- S6SnZn5 (space group C2/m): r2SCAN+rVV10 magnetic moment per atom 0.00 μB/atom
- Al2SeS (space group R3m): HSEsol magnetic moment per atom 0.00 μB/atom
- ordered Sn0.5Si0.5F3 (space group R-3m): r2SCAN+rVV10 magnetic moment per atom 0.00 μB/atom
- Cd11Hg6S12Se6Sn (space group P1): r2SCAN+rVV10 magnetic moment per atom 0.00 μB/atom
- AlNi15O16 (space group P4/mmm): r2SCAN+U magnetic moment per atom 0.03 μB/atom
- GaGePN4 (space group R3): hybrid DFT (HSE06) magnetic moment per atom 0.00 μB/atom
- MnSe3V2 (space group P6_3/mmc): DFT (r2SCAN) magnetic moment per atom 0.00 μB/atom
- InSnBr3 (space group Pnma): DFT (r2SCAN) magnetic moment per atom 0.00 μB/atom
- O3Rb2Sn2 (space group R-3m): DFT (r2SCAN) magnetic moment per atom 0.00 μB/atom
- Li17Si12 (space group I-43m): DFT (r2SCAN) magnetic moment per atom 0.00 μB/atom
- O7ReSbZn (space group P-3): r2SCAN+rVV10 magnetic moment per atom 0.00 μB/atom
- ordered Ti3In0.5Ga0.5 (space group Cmmm): DFT (r2SCAN) magnetic moment per atom 0.00 μB/atom
- Pr2SeS2 (space group I-42d): HSE06+D3 (remark: 4f moments left out) magnetic moment per atom 0.00 μB/atom
- Al7LiN6O2 (space group P-3m1): DFT (r2SCAN) magnetic moment per atom 0.00 μB/atom
- ruthenium tetroxide (space group C2/c): DFT (r2SCAN) magnetic moment per atom 0.00 μB/atom
- As4HgMgSn2 (space group I-4): r2SCAN+rVV10 magnetic moment per atom 0.00 μB/atom
- Al7Sb2Te8 (space group P1): r2SCAN+rVV10 magnetic moment per atom 0.00 μB/atom
- Ac2S7Si2 (space group P-1): hybrid DFT (HSE06) magnetic moment per atom 0.00 μB/atom
- ordered Ba1.5Sr0.5Ge (space group P-62m): DFT (r2SCAN) magnetic moment per atom 0.00 μB/atom
- VCrSnSb (space group P3m1): DFT (r2SCAN) magnetic moment per atom 0.00 μB/atom
- B2Hf3Te (space group P6_3/mmc): DFT (r2SCAN) magnetic moment per atom 0.00 μB/atom
- Ba7Bi3 (space group I4/mmm): r2SCAN+rVV10 magnetic moment per atom 0.00 μB/atom
- ordered BaTe0.5S0.5 (space group R-3m): hybrid DFT (HSE06) magnetic moment per atom 0.00 μB/atom
- GaNi8Rh (space group Cmmm): DFT-PBEsol magnetic moment per atom 0.47 μB/atom